GGA-PBE run on Zn₄CdYSm₂ (R-3m), -3% uniaxial strain along [0001], other dimensions held finished: density of states within about 0.2 eV of the Fermi energy = 1.794 states/eV per atom, DOS spin polarization near EF = 69.79 %, highest spin magnetic moment among all atomic sites = 5.570 μ_B
GGA-PBE run on W₃CrC₂N₂ (Fmm2), +2.4% biaxial strain in the (001) plane, other dimensions held finished: density of states within about 0.2 eV of the Fermi energy = 0.432 states/eV per atom, strain energy per atom = 32.62 meV/atom, half-trace of the in-plane stress tensor (compression negative) = 20.73 GPa
GGA-PBEsol run on BeTa₂ (I4/mcm), on the lattice of Ta2Si finished: density of states within about 0.2 eV of the Fermi energy = 0.679 states/eV per atom, Drude ħω_p (rms average over x, y and z) = 4.022 eV, basal-plane Drude plasma energy ħω_p = 3.788 eV, ħω_p,c = 4.454 eV, direction-averaged ρλ = 12.16 10⁻¹⁶ Ω m², ρλ figure of merit for basal-plane transport = 13.84 10⁻¹⁶ Ω m²
WC run on Ag4InBi (P-6m2) finished: density of states within about 0.2 eV of the Fermi energy = 0.291 states/eV per atom
GGA-PBEsol run on WTa₂ (Fmmm) finished: density of states within about 0.2 eV of the Fermi energy = 0.911 states/eV per atom, mean Fermi speed = 5.687 10⁵ m/s
revPBE run on Sn5SSe2Te2 (Imm2), on the lattice of Ge5SSe2Te2 finished: density of states within about 0.2 eV of the Fermi energy = 0.102 states/eV per atom
LDA run on D019 SnFe₃ (P6₃/mmc), no spin finished: density of states within about 0.2 eV of the Fermi energy = 3.074 states/eV per atom
RPBE run on SiSn (P-3m1) (remark: doubtful) finished: density of states within about 0.2 eV of the Fermi energy = 0.305 states/eV per atom
LDA (VWN) run on CrMoN2 (P63/mmc), +1.2% biaxial strain in the (0001) plane finished: density of states within about 0.2 eV of the Fermi energy = 0.636 states/eV per atom
PBE+SOC run on cubic perovskite MoBaO₃ (Pm-3m) finished: density of states within about 0.2 eV of the Fermi energy = 0.374 states/eV per atom
r2SCAN+SOC run on MoSiC₂ (P3m1), +2% biaxial strain in the (10-10) plane (remark: doubtful: the average over energy may be far from the value at the Fermi level itself, and can even change the other way) finished: density of states within about 0.2 eV of the Fermi energy = 0.283 states/eV per atom
r²SCAN run on hafnium ditelluride (P-3m1), +2.4% uniaxial strain along [0001] finished: density of states within about 0.2 eV of the Fermi energy = 0.230 states/eV per atom, mean Fermi speed = 4.838 10⁵ m/s
r²SCAN run on Sn₂Pd₃Ag₃ (Pm) finished: density of states within about 0.2 eV of the Fermi energy = 0.329 states/eV per atom
GGA-PBE run on SnBe₂LiGe (P4/nmm), on the lattice of LiBe2PbGe (remark: doubtful) finished: density of states within about 0.2 eV of the Fermi energy = 0.173 states/eV per atom
GGA-PBE run on Ga₆CrLaSc (F-43m) finished: density of states within about 0.2 eV of the Fermi energy = 0.479 states/eV per atom, DOS spin polarization near EF = 36.91 %, highest spin magnetic moment among all atomic sites = 2.060 μ_B
GGA-PBE run on MoTi (Cmmm), -0.8% uniaxial strain along [010] finished: density of states within about 0.2 eV of the Fermi energy = 1.250 states/eV per atom, mean Fermi speed = 4.323 10⁵ m/s, strain energy per atom = 0.665 meV/atom, uniaxial stress (tension positive) = -1.072 GPa